silicon, interstitial Be atom, charge +1, spin 1/2, about D3d symmetry, nucleus: Si with 1 Be at 2.30 Å and 4 Si at 2.35 to 2.43 Å, 2.3 Å from the atom with the most spin, mean of 6 alike / PBEsol on HSE06 geometries (remark: the isotropic part lacks core polarization) / isotropic ²⁹Si hyperfine coupling a 3.90 MHz / axial ²⁹Si hyperfine coupling b (A∥ = a + 2b) -1.12 MHz
4H-silicon carbide, O–Si complex (O_i–Si_C), 4H polytype, charge +1, spin 1/2, on the quasi-cubic site of C, about C1 symmetry, nucleus: Si with 4 C at 1.87 to 1.89 Å, 4.63 Å from the atom with the most spin / HSE06 (remark: this charge is never the stable one; the isotropic part lacks core polarization) / isotropic ²⁹Si hyperfine coupling a -51.3 MHz / axial ²⁹Si hyperfine coupling b (A∥ = a + 2b) -7.06 MHz
alpha-quartz SiO2 (P3221), Al on Si's site next to Hf on Si's site, charge 0, spin 1/2, about C1 symmetry, nucleus: Si with 4 O at 1.60 to 1.62 Å, 4.75 Å from the atom with the most spin / r²SCAN on HSE06 geometries (remark: HSE06, which gave the structure, may spread the hole too far; the isotropic part lacks core polarization) / isotropic ²⁹Si hyperfine coupling a 1.00 MHz / axial ²⁹Si hyperfine coupling b (A∥ = a + 2b) -0.12 MHz